With HSE06 + transition-state theory with r2SCAN prefactors, we obtain for interstitial hydrogen in amorphous indium silicon oxide (In:Si = 14:1) (152-atom sample no. 5) (remark: a learned potential made the glass; the activation energy is too high, to judge by measurements on In-Ga-Zn oxides) a log10 of the defect diffusivity in cm²/s, charge +1, 100 °C of -19.4, a log10 of the defect diffusivity in cm²/s, charge +1, 200 °C of -15.6, a log10 of the defect diffusivity in cm²/s, charge +1, 300 °C of -13.2 and a log10 of the defect diffusivity in cm²/s, charge +1, 400 °C of -11.5. Calculations on H interstitial in amorphous InGaZnO₄ (168-atom sample no. 1) with DD-PBE0 + transition-state theory with r2SCAN prefactors (remark: a learned potential made the glass; the activation energy is too high, to judge by measurements) yield a log10 of the defect diffusivity in cm²/s, charge +1, 100 °C of -18.2 and a log10 of the defect diffusivity in cm²/s, charge +1, 200 °C of -14.4. Calculations on interstitial hydrogen in amorphous indium titanium oxide (In:Ti = 5:1) (155-atom sample no. 4) with r2SCAN + transition-state theory (remark: a learned potential made the glass; the activation energy is too high, to judge by measurements on In-Ga-Zn oxides) yield a log10 of the defect diffusivity in cm²/s, charge +1, 100 °C of -15.2, a log10 of the defect diffusivity in cm²/s, charge +1, 200 °C of -12.4, a log10 of the defect diffusivity in cm²/s, charge +1, 300 °C of -10.6 and a log10 of the defect diffusivity in cm²/s, charge +1, 400 °C of -9.3. With HSE06 + transition-state theory with r2SCAN prefactors, we obtain for interstitial H in amorphous In2O3 (in cells of 150 atoms) (150-atom sample no. 1) (remark: a learned potential made the glass; the activation energy is too high, to judge by measurements on In-Ga-Zn oxides) a log10 of the defect diffusivity in cm²/s, charge +1, 100 °C of -17.6, a log10 of the defect diffusivity in cm²/s, charge +1, 200 °C of -14.2, a log10 of the defect diffusivity in cm²/s, charge +1, 300 °C of -11.9 and a log10 of the defect diffusivity in cm²/s, charge +1, 400 °C of -10.4. With r2SCAN + transition-state theory, we obtain for interstitial hydrogen in amorphous gallium zinc oxide (Ga:Zn = 5:1) (174-atom sample no. 2) (remark: a learned potential made the glass; the activation energy is too high, to judge by measurements) a trap-limited defect diffusivity at 100 °C as log10(D in cm²/s), EF at the CBM, trapping in charge state -1 of -12.2, a trap-limited defect diffusivity at 200 °C as log10(D in cm²/s), EF at the CBM, trapping in charge state -1 of -10.2, a trap-limited defect diffusivity at 300 °C as log10(D in cm²/s), EF at the CBM, trapping in charge state -1 of -9.0 and a trap-limited defect diffusivity at 400 °C as log10(D in cm²/s), EF at the CBM, trapping in charge state -1 of -8.2.